Computed values

Calculations on an isolated sheet of ZrHf₂S₆ with PW91 yield an ionization energy of 6.5 eV.
Calculations on the neutral point defect v_{Sb} in Al₃AsSb₂ [Imm2] (supercell size: 30 atoms) with DFT-LDA yield an avg. 1NN radial relaxation around the defect (+ outward, − inward) of -0.328 Å and a maximum atomic displacement in the host lattice of 0.694 Å.
Calculations on the neutral point defect Liᵢ in Zn₅CdO₆ [P3m1] (vs. pure elements, 36 atoms/cell) with optB88-vdW (remark: doubtful: it includes the strain energy of another functional's geometry) yield a defect formation enthalpy ΔH_f of -0.7 eV.
With DFT (PBEsol), we obtain for Sr2PbO4-type SnCd₂O₄ a formation energy of -1.4 eV/atom.
With DFT (PBEsol), we obtain for ordered CdS₀.₅Se₀.₂₅Te₀.₂₅ [Pm] (remark: doubtful: the gap is so narrow that the bands may be inverted) an electron effective mass of 0.06 m0.
With DFT-LDA, we obtain for InCu₂ScO₄(010) [C2/m] (slab thickness = 6.4 Å) a computed E_g of 1.0 eV.
With DFT (PBEsol), we obtain for GaInO₃(0001) [R3̄] (slab thickness = 14.1 Å) a surface energy of 1.2 J/m^2.
Calculations on CrF₂(010) [P2₁/c] (slab thickness = 11.6 Å) with DFT (PBE) yield a net spin moment of 1.3 Bohr magnetons per atom.
Calculations on B1 CdS(110) (slab thickness = 17.2 Å) with PET-OMAD-S (machine-learned potential) yield a surface energy of 0.7 J/m^2.
Calculations on Co₂CaAs₂ [I4/mmm] with r2SCAN+rVV10 (remark: doubtful: the average over energy may be far from the value at the Fermi level itself, and can even change the other way) yield a spin polarization around the Fermi energy of 2.82 %.
With r2SCAN0, we obtain for a neutral P vacancy (next to 3 Al and 1 In) in InAl2P3 [Imm2] (30-atom cell) (remark: doubtful) a total spin magnetic moment of the cell of 0.250 μB and a largest atomic spin magnetic moment of 0.025 μB.
When ZrO2 (monoclinic, P21/c) is measured, the mean surface energy is 2.9 J/m² (surface enthalpy, hydrated surface, averaged over facets, calorimetry on nanoparticles). Calculations on the (001) surface of anatase-type ZrO2 [I41/amd] (8.1 Å film) with rigid-ion Morse (force field) yield a surface energy of 1.7 J/m^2.
Measurements on SnS2 (P-3m1) find a band gap of 2.27 eV (monolayer). With DFT-LDA, we obtain for a sheet of 2H-SnS2 [P-3m1] (4 layers) a computed E_g of 1.2 eV.
Calculations on Pb₂Pd [I4/mcm] with DFT (PBE) yield a mean density of states in a window of roughly ±0.2 eV centred on E_F of 0.523 states/eV per atom.
Calculations on a neutral rubidium antisite on the potassium site in Au₂KRb [#225] (32-atom cell, chemical potentials of the pure elements) with DFT (PBE) (remark: doubtful) yield a defect formation enthalpy ΔH_f of 0.0 eV.
Calculations on a neutral Ti vacancy (next to 6 S) in a sheet of Ti3S5Se (27-atom cell, from the pure elements) with PET-OMat-S (machine-learned potential) yield a defect formation enthalpy ΔH_f of 5.6 eV.